formula & symmetry & system & method & result \\
\hline
Cu2VTeS3 & Cm & +1.5% biaxial strain in the (001) plane, other dimensions held & rVV10 & density of states N(E) averaged over approximately E$_{F}$ ± 0.2 eV 0.605 states/eV per atom; energy relative to the unstrained structure 2.908 meV atom⁻¹; average of the two in-plane principal stresses (tension taken as positive) 1.317 GPa \\
Y2PtAl & Amm2 & - & BEEF-vdW & density of states N(E) averaged over approximately E$_{F}$ ± 0.2 eV 0.970 states/eV per atom; mean magnitude of the group velocity on the Fermi surface 2.379 10⁵ m/s \\
TaWSe$_{3}$S & Pm, monoclinic & under biaxial strain of -1.5% in the (001) plane & HISS+SOC & density of states N(E) averaged over approximately E$_{F}$ ± 0.2 eV 0.346 states/eV per atom \\
ZnV$_{2}$Ga$_{4}$ & I4/mmm, tetragonal & at the lattice parameters of MgV$_{2}$Ga$_{4}$ & HSE06 hybrid DFT & density of states N(E) averaged over approximately E$_{F}$ ± 0.2 eV 0.346 states/eV per atom \\